Computed values

Calculations on ordered Mg0.25Zn0.75S0.5Se0.5 (space group Fmm2) with PBE+D3(BJ) yield a mixing enthalpy with respect to P-4m2 Zn2SSe and P-4m2 Mg2SSe of 11.78 meV atom⁻¹.